DFT results

Ti2Se3 [No. 11], (010) face, 5.3 Å film
functional: HSEsol
remark: doubtful: this k-mesh is coarse for a metal
E_vac − E_VBM: 5.25 eV

Pd5Zn4Al [No. 123], (110) face, 4.4 Å film
functional: optB88-vdW
work function φ: 4.43 eV